Simulation summary

Q: What does r²SCAN+rVV10 give for YbRuS3 (Pnma, no. 62) (remark: doubtful: it includes the strain energy of another functional's geometry)?
A: The formation energy per atom is -1.28 eV atom⁻¹.

Task: estimate the DSH result for Li3AgI4 (Fmm2, no. 42).
Answer: calculated electronic band gap 5.77 eV

Q: What does HSE06+D3(BJ) give for VWS3Se (P3m1, no. 156) (under 6 GPa pressure)?
A: The magnetic moment per atom is 0.17 μB/atom.

Q: What does GW (G₀W₀@PBE) give for carbon dioxide (CO2) (Cc, no. 9)?
A: The calculated electronic band gap is 10.29 eV.